First-principles data

monoclinic HfO2, O self-interstitial, overall spin moment 1 μB when the defect charge is +1, 0 μB when it is 0; HISS + one-dimensional multiphonon theory with HSE06 coupling (remark: one vibration describes it poorly; the host also self-traps holes; near or past the s-wave limit, so it only shows fast capture; such values missed their lab check badly, and real capture can be far faster); σp (direct multiphonon, 300 K, q = 0): 1.3e-14 cm²
β-Si3N4, Ir interstitial defect, overall spin moment 0 μB when the defect charge is -1, 1 μB when it is -2; DD-r2SCAN + one-dimensional multiphonon theory with HSE06 coupling (remark: one charge is never the lowest (negative U); the carrier changes its orbital on the way; from an extrapolated curve; other routes probably dominate; such values missed their lab check badly, and real capture can be far faster); direct multiphonon electron capture cross-section at room temperature, charge state -1: 8.6e-20 cm²
monoclinic indium gallium zinc oxide InGaZnO4 (P2/m), Os on the Ga site, ordered cations, spin moment of 2 μB in the +3 charge state and 1 μB in the +2 charge state; HISS + one-dimensional multiphonon theory with HSE06 coupling (remark: the carrier changes its orbital on the way; other routes probably dominate; the repulsion is overstated; such values missed their lab check badly, and real capture can be far faster); σp (direct multiphonon, 300 K, q = +2): 6.1e-23 cm²
diamond cubic Si (Fd-3m), interstitial Re, net spin 0 μB at charge +1 and 1 μB at charge 0; r2SCAN + one-dimensional multiphonon theory with HSE06 coupling (remark: from an extrapolated curve; other routes probably dominate; such values missed their lab check badly, and real capture can be far faster); direct multiphonon electron capture cross-section at room temperature, charge state +1: 8.7e-20 cm²
α-quartz SiO2 (P3221), Sn on Si's site next to a vacancy of O, net spin 0 μB at charge 0 and 1 μB at charge -1; HISS + one-dimensional multiphonon theory with HSE06 coupling (remark: such values missed their lab check badly, and real capture can be far faster); direct multiphonon electron capture cross-section at room temperature, charge state 0: 9.2e-15 cm²
α-Al2O3, Ir interstitial defect, spin state with total moment 0 μB for defect charge +3 and 1 μB for defect charge +2, metastable form of the defect at charge +3; r2SCAN + one-dimensional multiphonon theory with HSE06 coupling (remark: the same atoms are lower as another defect; the carrier changes its orbital on the way; from an extrapolated curve; other routes probably dominate; such values missed their lab check badly, and real capture can be far faster); direct multiphonon electron capture cross-section at room temperature, charge state +3: 1.3e-16 cm²
4H-SiC, Ta interstitial defect, overall spin moment 1 μB when the defect charge is 0, 0 μB when it is -1; HSE06 + one-dimensional multiphonon theory (remark: such values missed their lab check badly, and real capture can be far faster); direct multiphonon electron capture cross-section at room temperature, charge state 0: 2e-15 cm²; direct multiphonon electron capture cross-section at 150 K, charge state 0: 2.9e-15 cm²; direct multiphonon electron capture cross-section at 450 K, charge state 0: 1.5e-15 cm²; electron capture coefficient Cn at room temperature by direct multiphonon capture, initial charge state 0: 3.9e-08 cm³/s; apparent activation energy for thermally activated electron capture, from σn(T) near 300 K, capture at charge 0: -0.02 eV
β-Ga2O3 (C2/m), O vacancy, oxygen site having 3 gallium neighbours, mean distance 1.91 Å, excess of spin-up over spin-down worth 0 μB at charge +2 and 1 μB at charge +1, charge +2 relaxed to a metastable form; HSE06 + one-dimensional multiphonon theory (remark: one charge is never the lowest (negative U); one vibration describes it poorly; from an extrapolated curve; other routes probably dominate; near or past the s-wave limit, so it only shows fast capture; such values missed their lab check badly, and real capture can be far faster); direct multiphonon electron capture cross-section at room temperature, charge state +2: 4.7e-15 cm²; direct multiphonon electron capture cross-section at 150 K, charge state +2: 2.2e-17 cm²; direct multiphonon electron capture cross-section at 450 K, charge state +2: 3e-14 cm²; electron capture coefficient Cn at room temperature by direct multiphonon capture, initial charge state +2: 1.1e-07 cm³/s; apparent activation energy for thermally activated electron capture, from σn(T) near 300 K, capture at charge +2: 0.14 eV
Ge, N–vacancy pair (V_{Ge}–N_{Ge}), overall spin moment 1 μB when the defect charge is 0, 0 μB when it is -1; HISS + one-dimensional multiphonon theory with HSE06 coupling (remark: the spin is unsure; a lower electronic state was found; from an extrapolated curve; near or past the s-wave limit, so it only shows fast capture; such values missed their lab check badly, and real capture can be far faster); σp (direct multiphonon, 300 K, q = -1): 8.3e-14 cm²
monoclinic hafnium zirconium oxide HfZrO4 (Pc), Pt on the Hf site, spin state with total moment 0 μB for defect charge -2 and 1 μB for defect charge -3, metastable form of the defect at charge -2; HSE06 + one-dimensional multiphonon theory (remark: it has rearranged away from the named sites; one charge is never the lowest (negative U); other routes probably dominate; such values missed their lab check badly, and real capture can be far faster); direct multiphonon electron capture cross-section at room temperature, charge state -2: 1.3e-19 cm²; direct multiphonon electron capture cross-section at 150 K, charge state -2: 1.3e-20 cm²; direct multiphonon electron capture cross-section at 450 K, charge state -2: 3.6e-19 cm²; electron capture coefficient Cn at room temperature by direct multiphonon capture, initial charge state -2: 1.2e-12 cm³/s; apparent activation energy for thermally activated electron capture, from σn(T) near 300 K, capture at charge -2: 0.07 eV
aluminum nitride AlN, vacancy–Be complex (V_{Al}–Be_{Al}), overall spin moment 1 μB when the defect charge is -1, 0 μB when it is -2; r2SCAN + one-dimensional multiphonon theory with HSE06 coupling (remark: the spin is unsure; may be a broken-symmetry spin state; the pair isn't bound at some charges; from an extrapolated curve; other routes probably dominate; such values missed their lab check badly, and real capture can be far faster); σp (direct multiphonon, 300 K, q = -2): 4.7e-18 cm²
tetragonal HfSiO4 (I41/amd), Si vacancy, overall spin moment 2 μB when the defect charge is -2, 1 μB when it is -3; r2SCAN + one-dimensional multiphonon theory with HSE06 coupling (remark: one charge is never the lowest (negative U); the spin is unsure; the carrier changes its orbital on the way; from an extrapolated curve; other routes probably dominate; such values missed their lab check badly, and real capture can be far faster); σp (direct multiphonon, 300 K, q = -3): 3.1e-16 cm²
gallium nitride GaN, Si on the N site, overall spin moment 2 μB when the defect charge is +1, 1 μB when it is 0; DD-r2SCAN + one-dimensional multiphonon theory with HSE06 coupling (remark: one charge is never the lowest (negative U); the same atoms are lower as another defect; from an extrapolated curve; such values missed their lab check badly, and real capture can be far faster); σp (direct multiphonon, 300 K, q = 0): 3.8e-18 cm²
bixbyite In2O3 (Ia-3), In vacancy, at the In site with 6 O neighbors (average distance 2.19 Å), spin moment 2 μB in the +1 charge state and 1 μB in the 0 charge state; DD-r2SCAN + one-dimensional multiphonon theory with HSE06 coupling (remark: the same atoms are lower as another defect; other routes probably dominate; depends on where the coupling is taken; such values missed their lab check badly, and real capture can be far faster); direct multiphonon electron capture cross-section at room temperature, charge state +1: 1.4e-16 cm²
zinc-blende SiGe (F-43m), B interstitial defect, alloy with ordered site occupancy, spin-only moment 0 μ_B at charge state +1, 1 μ_B at charge state 0, higher-energy metastable configuration at charge state +1; r2SCAN + one-dimensional multiphonon theory with HSE06 coupling (remark: one charge is never the lowest (negative U); from an extrapolated curve; such values missed their lab check badly, and real capture can be far faster); σp (direct multiphonon, 300 K, q = 0): 1.3e-15 cm²
monoclinic ZrO2, Re on the Zr site, overall spin moment 1 μB when the defect charge is -2, 0 μB when it is -3; r2SCAN + one-dimensional multiphonon theory with HSE06 coupling (remark: one charge is never the lowest (negative U); the spin is unsure; a lower electronic state was found; one vibration describes it poorly; such values missed their lab check badly, and real capture can be far faster); direct multiphonon electron capture cross-section at room temperature, charge state -2: 8.2e-22 cm²